Computed values

## ZrRh3B2 (P6/mmm)
LDA results
mean density of states in a window of roughly ±0.2 eV centred on EF: 0.395 states/eV per atom

## MnFeCo (P3m1, #156), uniaxial [11-20] strain of +0.8%
PBEsol results
mean density of states in a window of roughly ±0.2 eV centred on EF: 1.366 states/eV per atom
mean Fermi speed: 2.906 10⁵ m/s
spin polarization near the Fermi level: -3.01 %
maximum atom-resolved spin moment: 0.723 μB
strain energy per atom: 0.899 meV per atom
uniaxial stress σ (positive in tension): 3.471 GPa

## TaWMo2P4 (Pmm2)
r2SCAN+rVV10 results
mean density of states in a window of roughly ±0.2 eV centred on EF: 0.414 states/eV per atom

## LiCuPbN2 (P-4m2)
revPBE results
remark: doubtful
mean density of states in a window of roughly ±0.2 eV centred on EF: 0.154 states/eV per atom

## NbBGe2 (R3m)
PBEsol results
mean density of states in a window of roughly ±0.2 eV centred on EF: 0.327 states/eV per atom
mean Fermi speed: 6.594 10⁵ m/s

## Hf3Zr3C2N2 (Pm, #6), (010) plane strained biaxially by +1.6%
PBE results
mean density of states in a window of roughly ±0.2 eV centred on EF: 0.588 states/eV per atom

## RuTiCN (P63mc, #186)
PBEsol results
mean density of states in a window of roughly ±0.2 eV centred on EF: 0.458 states/eV per atom

## Ti2MoCo (P2/m, #10)
PBEsol results
mean density of states in a window of roughly ±0.2 eV centred on EF: 0.968 states/eV per atom
mean Fermi speed: 3.000 10⁵ m/s

## SnWTe4 (P-6m2, #187), (0001) in-plane biaxial strain of +3%, no out-of-plane cell relaxation
r2SCAN+rVV10 results
mean density of states in a window of roughly ±0.2 eV centred on EF: 0.369 states/eV per atom

## In2NAs (R3m), -3% biaxial strain in the (0001) plane
r2SCAN results
mean density of states in a window of roughly ±0.2 eV centred on EF: 0.168 states/eV per atom
strain energy per atom: 17.80 meV per atom
direction-averaged in-plane stress σip (positive for tension): -4.709 GPa

## Pt2Al3 (P-3m1, #164), pressurized to 4 GPa
PBEsol results
mean density of states in a window of roughly ±0.2 eV centred on EF: 0.174 states/eV per atom

## SnSi3C2Ge2 (Pm), -0.8% biaxial strain in the (010) plane
GFN1-xTB (tight binding) results
mean density of states in a window of roughly ±0.2 eV centred on EF: 0.031 states/eV per atom
strain energy per atom: 1.569 meV per atom
direction-averaged in-plane stress σip (positive for tension): -1.891 GPa

## W2In2PC (Amm2)
PBE results
mean density of states in a window of roughly ±0.2 eV centred on EF: 0.523 states/eV per atom

## Ga4AlNSb4 (Cm, #8)
LDA results
mean density of states in a window of roughly ±0.2 eV centred on EF: 0.086 states/eV per atom

## ScHf5 (P-62m)
PBE results
mean density of states in a window of roughly ±0.2 eV centred on EF: 0.706 states/eV per atom

## TiBiFe2O6 (R3, #146), pressurized to 3 GPa
PBE results
mean density of states in a window of roughly ±0.2 eV centred on EF: 0.743 states/eV per atom
spin polarization near the Fermi level: 22.47 %
maximum atom-resolved spin moment: 3.593 μB